At the PBEsol level, CaGeSeO6 (space group #149) shows an electron effective mass of 0.56 electron masses.

At the LDA level, MgPb3S2Se2 (space group #160) shows a calculated widest gap near the Fermi level of 0.214 eV and a calculated gap between filled and empty levels of 0.214 eV.

According to rVV10, a nanosheet of chromium disulfide (CrS2) (space group #160) (1L nanosheet) has a cleavage energy of 0.45 J/m².

At the PBE0 level, a P-for-N substitution (next to 6 Al) in YSc2Al3N6 (space group #164) (on 1 of 24 sublattice sites) shows a calculated widest gap near the Fermi level of 1.250 eV and a calculated gap between filled and empty levels of 1.250 eV.

According to PBEsol, a neutral missing Ga atom (site 1 of 2) in Ga4GeSiO10 (space group #2) (supercell of 32 atoms) (remark: doubtful: the cell, or its vacuum, may be too small for this result) has a calculated widest gap near the Fermi level of 2.529 eV and a calculated gap between filled and empty levels of 0.000 eV.

According to LDA, a sheet of C3NH5Br (space group P-1) (2 layers) has a cleavage energy of 0.29 J/m².

According to PBEsol, a neutral W vacancy in WFeIr6 (space group P4/mmm) (32-atom cell) has a density of states within about 0.4 eV of the Fermi level of 0.885 states/eV per atom, a net spin moment of the cell of 0.000 μB and a largest spin moment on one atom of 2.748 μB.

According to PBEsol, a Zr-for-Fe substitution in ε-iron monosilicide (on 1 of 32 sublattice sites) has a net spin moment of the cell of 2 μB and a largest spin moment on one atom of 0.223 μB.

According to r2SCAN+SOC, a Sc-for-Zr substitution (site 4 of 6) in Zr10IrSb5 (space group #5) (on 1 of 20 sublattice sites) has a density of states within about 0.4 eV of the Fermi level of 0.744 states/eV per atom.

At the HSE06 level, a (010)-oriented surface of Ge4S2SeTe (space group #11) (thickness t = 9.8 Å) shows an electron affinity of 3.98 eV.

At the r2SCAN level, a (110)-oriented surface of Ti2MnFe (space group #225) (thickness t = 6.2 Å) (remark: doubtful) shows a surface energy of 2.09 J/m².

At the CAM-B3LYP level, a Fe-for-Si substitution in tetragonal silicon disulfide (doped with 25% iron) shows a calculated gap between filled and empty levels of 2.981 eV, a net spin moment of the cell of 4 μB and a largest spin moment on one atom of 3.433 μB.

According to HSE06, a neutral Sn vacancy in SnSi5C6 (space group Pmm2) (48-atom cell) has a calculated widest gap near the Fermi level of 1.643 eV, a calculated gap between filled and empty levels of 1.643 eV, a net spin moment of the cell of 2 μB and a largest spin moment on one atom of 0.495 μB.

According to SCAN, a neutral Li-on-In antisite in Li2InGaTe4 (space group I-4) (40-atom cell, from the pure elements) (remark: doubtful: it includes the strain energy of another functional's geometry) has a formation energy of 1.41 eV.

According to HISS, a (11-20)-oriented surface of CoNiCu2 (space group #166) (thickness t = 7.4 Å) (remark: doubtful: the cells may be in different spin or electronic states, so their differences needn't come from the stated change) has a magnetic moment of 0.73 μB per atom.

According to PBEsol, a Br-for-S substitution (site 2 of 3) in wurtz-stannite Cu2CdSiS4 (on 1 of 16 sublattice sites) has a net spin moment of the cell of 0.926 μB and a largest spin moment on one atom of 0.219 μB.

According to HSE06, Cd2SnS4 (space group #82) has a hole mass (harmonic mean over directions) of 0.541 m_e.

At the PBEsol level, SrNi4P2 (space group #65) shows a lowest optical phonon at the zone centre (negative if imaginary) of 72.44 cm⁻¹.

According to HISS+SOC, a nanosheet of CaSb2F12 (space group #2) (1L nanosheet) has an electron affinity of 4.59 eV.

At the SevenNet-0 (machine-learned potential) level, Mg4Cd6SeS3Te6 (space group #5) shows a shear modulus (Hill average) of 12.17 GPa, a Young's modulus (Hill average) of 33.12 GPa, a highest zone-centre vibration of the computed cell of 279.2 cm⁻¹, an energy of mixing from Mg2Cd3Se2Te3 and Mg2Cd3S2Te3 in the I-4m2 structure of -0.381 meV/atom, a Poisson's ratio (Hill average) of 0.361 and a longitudinal speed of sound in a polycrystal of 3.527 km/s.

At the r2SCAN level, a (100)-oriented surface of Fe2TlSe2 (space group #139) (thickness t = 3.6 Å) shows a density of states within about 0.2 eV of the Fermi level of 0.549 states/eV per atom, a spin polarisation near the Fermi level of -68.00 % and a largest spin moment on one atom of 2.940 μB.

According to r2SCAN+SOC, a Cd-for-In substitution in SrPtIn (space group #157) (on 1 of 9 sublattice sites) has a density of states within about 0.4 eV of the Fermi level of 0.476 states/eV per atom.

At the SevenNet-0 (machine-learned potential) level, Cl substituting for Se in HfGeSe (space group P4/nmm) (1 in 16) shows a substitution energy of 0.22 eV.

According to PBEsol, a (001)-oriented surface of IrGe4 (space group #68) (thickness t = 8.5 Å) has a work function of 4.57 eV.

At the r2SCAN+rVV10 level, a neutral Ni-on-Cu antisite defect in CoNi3CuAl5 (space group #99) (40-atom cell, μ_i = μ_i(pure element)) (remark: doubtful: it includes the strain energy of another functional's geometry) shows a formation energy of -0.79 eV.

At the r2SCAN level, a neutral missing O atom (site 4 of 5) in NaBaScSi2O7 (space group #11) (supercell of 24 atoms) shows a calculated widest gap near the Fermi level of 3.160 eV and a calculated gap between filled and empty levels of 3.160 eV.

At the r2SCAN level, a (010)-oriented surface of CaBiO3 (space group #14) (thickness t = 9.0 Å) shows an electron affinity of 4.47 eV.

At the HSE03 level, a (10-10)-oriented surface of Ba2Al (space group #189) (thickness t = 22.7 Å) shows a work function of 2.04 eV.

According to r2SCAN, Mg5Zr3Ta (space group #44) has a mean distance from Ta to its 12 nearest neighbours of 3.111 Å.

According to r2SCAN, Ga3B5N7As (space group #160) has a density of states within about 0.4 eV of the Fermi level of 0.059 states/eV per atom.

At the r2SCAN level, a nanosheet of In3SeF7 (remark: doubtful) shows an ionization energy of 7.85 eV.

At the MEAM (force field) level, Mn2FeCo7 (space group #1) shows a transverse speed of sound in a polycrystal of 2.393 km/s and an elastic Debye temperature of 359.1 K.